According to rev-vdW-DF2, MoO2Cl2 adsorbate on the clean (100) surface of copper (coverage 0.99 per nm², reacted: split into MoO2Cl (on Cu) and Cl (on Cu), 1 Mo-Cl bond opened) (remark: the same calculation in r2SCAN+rVV10 missed its lab check; other products may be lower) has a reactive adsorption energy from the gas (negative if exothermic) of -1.76 eV.
According to rev-vdW-DF2, SiMe2(NMe2)2 adsorbed on TiN(111), with a full layer of O in the places of the next N, and H on one O in three (coverage 1.08 per nm², reacted: SiC6H19N2 (with H from the surface, unbound)) (remark: not checked against measurements; an idealized termination; other products may be lower) has a reactive adsorption energy from the gas (negative if exothermic) of -1.16 eV.
At the RPBE level, O2 adsorbed on bare cubic TaN(100), distorted (coverage 0.65 per nm², reacted: split into 2 × O (on Ta), 1 O-O bond opened) (remark: the same calculation in r2SCAN+rVV10 missed its lab check; the thin slab distorts; the surface is metastable, as it has a lower form; other products may be lower) shows a reactive adsorption energy from the gas (negative if exothermic) of -7.82 eV.
At the rev-vdW-DF2 level, adsorbed MoO2Cl2 on clean RuAl(110) (coverage 1.00 per nm², reacted: split into MoOCl2 (on Al and Ru) and O (on Al and Ru), 1 Mo-O bond opened) (remark: the same calculation in r2SCAN+rVV10 missed its lab check; other products may be lower) shows a reactive adsorption energy from the gas (negative if exothermic) of -2.98 eV.
According to HSE06-D3//r²SCAN+rVV10, GaMe3 adsorbed on bare AlN(10-10) (coverage 1.08 per nm², reacted: split into GaCH3 (on Al and N) and 2 × CH3 (on Al), 2 Ga-C bonds opened) (remark: not checked against measurements; other products may be lower) has a reactive adsorption energy from the gas (negative if exothermic) of -2.83 eV.
At the vdW-DF2 level, CH2 adsorbed on the Ir(111)(2×2)-O surface with O in fcc hollows at 1/4 ML (coverage 0.98 per nm², reacted: split into CH (on Ir and O) and H (on Ir), 1 C-H bond opened) (remark: not checked against measurements; other products may be lower) shows a reactive adsorption energy from the gas (negative if exothermic) of -3.94 eV.
According to rev-vdW-DF2, W(CO)6/(2×1)-O/Mo(110) with half a monolayer of threefold-site O (coverage 0.89 per nm², reacted: split into WC5O5 (on Mo and O) and CO (on Mo), 1 W-C bond opened) (remark: not checked against measurements; other products may be lower) has a reactive adsorption energy from the gas (negative if exothermic) of -1.05 eV.
At the rev-vdW-DF2//r²SCAN+rVV10 level, adsorbed F2 on clean InP(110) (coverage 0.68 per nm², reacted: split into F (on P) and F (on In), 1 F-F bond opened) (remark: the same calculation in r2SCAN+rVV10 missed its lab check) shows a reactive adsorption energy from the gas (negative if exothermic) of -5.98 eV.